Computed values

## rupture of the Si–N linkage upon OH⁻ attack on Si(NHSiH<sub>3</sub>)<sub>2</sub>F–NHSiH<sub>3</sub> (a molecular model of silicon nitride) in aqueous media, 3 further explicit waters, etchant at 1 mol/L, associative path
ωB97M-V/C-PCM//B3LYP-D4 results
remark: this method missed its lab check; the change with temperature is unreliable; ωB97M-V's Si-N barriers are far below those from measured etch rates
log10 of the Eyring rate per bond in s⁻¹ (80 °C, 1 mol/L of etchant): 4.1

## (benzene)(1,3-cyclohexadiene)ruthenium adsorbed on 4H-SiC(0001), with one OH on each top Si atom, coverage 1.02 per nm², intact
RPBE-D3//r2SCAN+rVV10 results
remark: not checked against measurements; an idealized termination
adsorption energy (negative if bound): -0.60 eV

## H-covered Ge(110), reaction AsH3(g) + H* → AsH2* + H2(g) (exchange with a surface group; the two bonds swap partners) at a surface Ge atom, 1.36 nm² cell
r2SCAN+rVV10 results
zero-point correction to the activation barrier (from the adsorbed state): -0.06 eV
zero-point correction to the transition-state energy (relative to the separated reactants): -0.03 eV
zero-point correction to the adsorption energy before reaction: 0.03 eV
zero-point correction to the reaction energy (from the separated reactants to the separated products): -0.09 eV

## chemisorbed O atom on cyclopentadienyl-modified Ru(0001) (1.3 ligands/nm²), 1.59 nm² cell
rev-vdW-DF2 results
net Bader charge on the adsorbate: -0.88 e
work function change on adsorption: 0.03 eV
highest harmonic wavenumber of the adsorbate: 460 cm-1